We ran DFT-r2SCAN on BaZnB2O5 (C2) and found that its Fröhlich coupling constant α for electrons is 2.79, its e⁻ polaron binding energy is 142 meV, its polaron-renormalized electron effective mass is 0.92 m₀ and its average longitudinal optical (LO) phonon energy is 49 meV.

We ran DFT-r2SCAN on CuAu-ordered GaAlAs2 (P-4m2) and found that its Fröhlich coupling constant α for electrons is 0.134, its e⁻ polaron binding energy is 5.4 meV, its polaron-renormalized electron effective mass is 0.17 m₀, its hole polaron coupling constant (Froehlich alpha) is 0.224, its polaron binding energy for holes is 9.0 meV and its average longitudinal optical (LO) phonon energy is 40 meV.